Computed values

PET-OMat-S (machine-learned potential) run on ZrMoNi2Si4 (P4mm) finished: ΔHf = -0.54 eV per atom
PBEsol run on ordered InP0.375Sb0.625 (Cm), Cm order with 42% unlike pairs finished: ΔHf = -0.09 eV per atom
r2SCAN run on Pd6CuAl2 (Fmmm) finished: ΔHf = -0.62 eV per atom
OFR2 run on Nb2Pt2Se5Te3 (P3m1) (remark: doubtful: it includes the strain energy of another functional's geometry) finished: ΔHf = -0.55 eV per atom
HSE06 run on BiAlBr6 (R-3) (remark: doubtful: it includes the strain energy of another functional's geometry) finished: ΔHf = -0.96 eV per atom
MACE-MPA-0 (machine-learned potential) run on Fe2PtCoNi4 (P4/mmm) finished: ΔHf = -0.11 eV per atom
LDA run on Pb6CdS7 (I4/mmm) (remark: doubtful: it includes the strain energy of another functional's geometry) finished: ΔHf = -0.67 eV per atom
rev-vdW-DF2 run on SnNbSe4 (C2/m) finished: ΔHf = -0.53 eV per atom
HSE06 run on Sr4Au6AlGa (Fmm2) finished: ΔHf = -0.65 eV per atom
r2SCAN run on Ca3HfGeO7 (I4mm) finished: ΔHf = -3.05 eV per atom
MS-B86bl run on In3BSb4 (P4/mmm) finished: ΔHf = 0.36 eV per atom
LAK run on PbCd3Te4 (R3m) (remark: doubtful: it includes the strain energy of another functional's geometry) finished: ΔHf = -0.53 eV per atom
LDA run on ordered RuIn0.2Al0.8 (P4/mmm) finished: ΔHf = -0.47 eV per atom
MS-PBEl run on HfTiMo2N2 (Pm) finished: ΔHf = -0.79 eV per atom
PET-OMat-S (machine-learned potential) run on Hf2CoAl4 (Cm) finished: ΔHf = -0.28 eV per atom
RPA@PBEsol run on LiFe3C (Pm-3m) (remark: doubtful: it includes the strain energy of another functional's geometry) finished: ΔHf = 0.15 eV per atom